Simulation summary

RPBE gives diffusion of hydrogen along the Σ5 (210)[001] symmetrical tilt grain boundary in body-centered cubic molybdenum (remark: the same calculation in r2SCAN missed its lab check) a migration barrier of the interstitial H (along [001]) of 0.27 eV and a migration barrier of the interstitial H (along [1-20]) of 0.71 eV.

DFT-PBEsol gives H diffusion along the coincidence interface of Cu(111) with Al-terminated α-Al2O3(0001) (matched at 13:4 surface cells, rotated by 13.9°, Al2O3 strained by -4.2% and -4.2%) (remark: the same calculation in r2SCAN missed its lab check; an idealized interface; the cell's two interfaces act on each other across the thin layer) a migration barrier of the interstitial H (along [-101]) of 0.20 eV and a migration barrier of the interstitial H (along [1-21]) of 0.20 eV.

DFT-r2SCAN predicts that H diffusion along the Ir(111)/N-terminated TiN(111) coincidence interface (lattices matched 16:13 by surface cells, in-plane rotation 13.9°, TiN lattice strained to fit by 0.8% and 0.8%) (remark: this method missed its lab check; an idealized interface) has a migration barrier of the interstitial H (along [-101]) of 0.91 eV and a migration barrier of the interstitial H (along [1-21]) of 0.91 eV.